triclinic In2 Se3 Te1 Zn1 (space group P1), at a temperature of 600 K; r²SCAN+rVV10; lattice thermal conductivity within one 100 nm grain (a): 1.4 W/(m K); lattice thermal conductivity within one 100 nm grain (b): 1.5 W/(m K); lattice thermal conductivity within one 100 nm grain (c): 1.7 W/(m K)
rhombohedral Bi6 O12 W1 (space group R-3), at a temperature of 300 K; r²SCAN+rVV10; lattice thermal conductivity within one 100 nm grain (a): 1.4 W/(m K); lattice thermal conductivity within one 100 nm grain (b): 1.4 W/(m K); lattice thermal conductivity within one 100 nm grain (c): 2.3 W/(m K)
monoclinic Ag1 Ga1 S1 Te1 (space group Cc), at a temperature of 300 K; r²SCAN+rVV10; lattice thermal conductivity within one 100 nm grain (a): 0.64 W/(m K); lattice thermal conductivity within one 100 nm grain (b): 0.62 W/(m K); lattice thermal conductivity within one 100 nm grain (c): 0.80 W/(m K)
rhombohedral Ca1 In4 Mg1 S8 (space group R3m), at a temperature of 300 K; DFT-r2SCAN; lattice thermal conductivity within one 100 nm grain (a): 1.3 W/(m K); lattice thermal conductivity within one 100 nm grain (b): 1.3 W/(m K); lattice thermal conductivity within one 100 nm grain (c): 1.2 W/(m K)